Crystal; Space group; Theory; Result
Mg7ZnIn12; P-1; r2SCAN; "mean Bader charge (Mg) 1.44 e; mean Bader charge (Zn) -2.46 e; mean Bader charge (In) -0.64 e"
Hf5TaN6; C2/m, monoclinic; r2SCAN; "mean Bader charge (Hf) 2.06 e; mean Bader charge (Ta) 1.68 e; mean Bader charge (N) -2.00 e"
Sn3AsTe2; C2/c, monoclinic; r2SCAN+rVV10; "mean Bader charge (Sn) 0.68 e; mean Bader charge (As) -0.80 e; mean Bader charge (Te) -0.62 e"
Mg3IrPd2In3; P-62m, hexagonal; r2SCAN; "mean Bader charge (Mg) 1.58 e; mean Bader charge (Ir) -1.69 e; mean Bader charge (Pd) -1.56 e; mean Bader charge (In) 0.03 e"
BaLaPd2In4; Amm2, orthorhombic; r2SCAN; "mean Bader charge (Ba) 1.16 e; mean Bader charge (La) 1.45 e; mean Bader charge (Pd) -1.05 e; mean Bader charge (In) -0.13 e"
RbAc2AlS5; I4/mcm, tetragonal; r2SCAN+rVV10; "mean Bader charge (Rb) 0.82 e; mean Bader charge (Al) 2.36 e; mean Bader charge (Ac) 2.08 e; mean Bader charge (S) -1.47 e"
Ti3MnPt12; P4/mmm; r2SCAN; "mean Bader charge (Ti) 1.70 e; mean Bader charge (Mn) 1.10 e; mean Bader charge (Pt) -0.52 e"
Ba3SnGe2O8; P-3m1, trigonal; r2SCAN; "mean Bader charge (Ba) 1.61 e; mean Bader charge (Sn) 1.51 e; mean Bader charge (Ge) 2.36 e; mean Bader charge (O) -1.38 e"